SiMe2(NMe2)2 adsorbed on Ru(0001), with a full layer of H in fcc hollows, coverage 0.99 per nm², reacted: SiC6H19N2 (with H from the surface, unbound) by r2SCAN+rVV10 (remark: not checked against measurements; other products may be lower) -> reactive adsorption energy relative to the gas-phase molecule (negative = exothermic) -0.84 eV
EtCOOH adsorbed on Si(100)-(2×1), with one H on each dimer atom, coverage 0.85 per nm², reacted: 1 of its O on 1 Si, 1 of its C on 1 Si, inserted into a surface bond, and in the surface 1 Si-Si bond opened by ωB97M-V//r2SCAN+rVV10 (remark: not checked against measurements; other products may be lower) -> reactive adsorption energy relative to the gas-phase molecule (negative = exothermic) -0.84 eV
Si2Cl6 on the clean rutile TiO2(110) surface, coverage 0.87 per nm², reacted: split into Si2Cl4 (on O) and 2 × Cl (on Ti), 2 Si-Cl bonds opened by HSE06-D3//r2SCAN+rVV10 (remark: not checked against measurements; depends on the slab's thickness; other products may be lower) -> reactive adsorption energy relative to the gas-phase molecule (negative = exothermic) -3.67 eV
adsorption structure of SiH2Cl2 on bare, non-hydroxylated β-Si3N4(0001), coverage 0.67 per nm², reacted: split into SiH2Cl (on N and Si) and Cl (on Si), 1 Si-Cl bond opened by r2SCAN+rVV10 (remark: not checked against measurements; the surface is metastable, as it has a lower form; other products may be lower) -> reactive adsorption energy relative to the gas-phase molecule (negative = exothermic) -4.00 eV
F2 adsorbed on the clean RuAl(110) surface, coverage 1.00 per nm², reacted: split into 2 × F (on Al and Ru), 1 F-F bond opened by rev-vdW-DF2 (remark: the same calculation in r2SCAN+rVV10 missed its lab check) -> reactive adsorption energy relative to the gas-phase molecule (negative = exothermic) -7.16 eV
SF4 adsorbate on a clean NiSi(010) substrate, space group Pnma (No. 62, standard setting), b shortest, coverage 0.89 per nm², reacted: split into SF2 (on Ni) and 2 × F (on Si), 2 S-F bonds opened by vdW-DF2 (remark: not checked against measurements; the thin slab distorts; the surface is metastable, as it has a lower form; other products may be lower) -> reactive adsorption energy relative to the gas-phase molecule (negative = exothermic) -4.96 eV
Cl2 on the α-cristobalite SiO2(101) facet with 4.9 Si–CH3 moieties per nm², coverage 0.61 per nm², reacted: split into CH3Cl (with CH3 from the surface, unbound) and Cl (on Si), 1 Cl-Cl bond opened by r2SCAN+rVV10 (remark: not checked against measurements; other products may be lower) -> reactive adsorption energy relative to the gas-phase molecule (negative = exothermic) -2.39 eV
HBr adsorbed on the clean MgO(100) surface, coverage 0.71 per nm², reacted: split into Br (on Mg) and H (on O), 1 Br-H bond opened by HSE06-D3//r2SCAN+rVV10 (remark: not checked against measurements; other products may be lower) -> reactive adsorption energy relative to the gas-phase molecule (negative = exothermic) -1.69 eV
Hf(NMe2)4 adsorbed on amorphous HfO2 with 6.7 OH per nm², coverage 0.84 per nm², reacted: HfC8H25N4 (with H from the surface, on Hf and O) by RPBE-D3//r2SCAN+rVV10 (remark: not checked against measurements; one small patch, and a learned potential made the glass; other products may be lower) -> reactive adsorption energy relative to the gas-phase molecule (negative = exothermic) -2.56 eV
BiPh3 adsorbed on bare Cu(111), coverage 0.67 per nm², reacted: split into BiC12H10 (on Cu) and C6H5 (on Cu), 1 Bi-C bond opened by vdW-DF2 (remark: the same calculation in r2SCAN+rVV10 missed its lab check; other products may be lower) -> reactive adsorption energy relative to the gas-phase molecule (negative = exothermic) -1.05 eV
EtSH adsorbed on bare hexagonal La2O3(0001), coverage 0.83 per nm², reacted: split into C2H5S (on La) and H (on O), 1 S-H bond opened by HSE06-D3//r2SCAN+rVV10 (remark: not checked against measurements; other products may be lower) -> reactive adsorption energy relative to the gas-phase molecule (negative = exothermic) -1.58 eV
HCl on AlN(10-10) with OH on all top Al sites and H on all top N sites, one per site, coverage 1.08 per nm², reacted: split into Cl (unbound) and H (on O), 1 Cl-H bond opened by r2SCAN+rVV10 in VASP (remark: not checked against measurements; the surface is metastable, as it has a lower form) -> reactive adsorption energy relative to the gas-phase molecule (negative = exothermic) -0.82 eV
MeSH adsorbed on bare Rh(111), coverage 1.01 per nm², reacted: split into CH3S (on Rh) and H (on Rh), 1 S-H bond opened by RPBE (remark: the same calculation in r2SCAN+rVV10 missed its lab check; other products may be lower) -> reactive adsorption energy relative to the gas-phase molecule (negative = exothermic) -1.68 eV
HBr adsorbed on amorphous Al2O3 with 7.2 OH per nm², coverage 0.90 per nm², reacted: split into Br (unbound) and H (on O), 1 Br-H bond opened by r2SCAN+rVV10 (remark: not checked against measurements; one small patch, and a learned potential made the glass; the surface is metastable, as it has a lower form; other products may be lower) -> reactive adsorption energy relative to the gas-phase molecule (negative = exothermic) -1.45 eV
AlEt3 adsorbed on amorphous InGaZnO4 with 6.9 OH per nm², coverage 0.86 per nm², reacted: split into AlC4H10 (on O) and C2H5 (on Ga), 1 Al-C bond opened by ωB97M-V//r2SCAN+rVV10 (remark: not checked against measurements; one small patch, and a learned potential made the glass; counts from the monomer, though the vapour can be largely dimers; the surface is metastable, as it has a lower form; other products may be lower) -> reactive adsorption energy relative to the gas-phase molecule (negative = exothermic) -2.78 eV
HCl on clean tetragonal SrTiO3(001) with an outermost TiO2 layer, coverage 0.83 per nm², reacted: split into Cl (on Ti) and H (on O), 1 Cl-H bond opened by rev-vdW-DF2//r2SCAN+rVV10 (remark: not checked against measurements; the real surface's reconstruction is left out; other products may be lower) -> reactive adsorption energy relative to the gas-phase molecule (negative = exothermic) -1.72 eV